Simulation summary

When an O atom (bonded to 1 In, 1 Ga and 1 Zn; 3.19 Å from the defect) at interstitial H (charge +1; as a hydroxyl; nearest metals Zn at 2.5 Å, In at 2.6 Å, Ga at 2.9 Å, Zn at 2.9 Å and Zn at 3.1 Å) in a-InGaZnO4 obtained at a quenching rate of 3 K ps⁻¹ is calculated with LAK on r2SCAN geometries (remark: such values missed their lab check; a learned potential made the glass; includes a lasting rearrangement of the glass), the quadrupole coupling C_Q of ¹⁷O is 3.87 MHz.